Calculations on CuInW2O8 (space group C2/c) with DFT (LDA) (remark: doubtful: it includes the strain energy of another functional's geometry) yield a formation energy per atom of -2.13 eV per atom.

With DFT (r2SCAN), we obtain for Na2H2S (space group C2/c) a formation energy per atom of -0.73 eV per atom.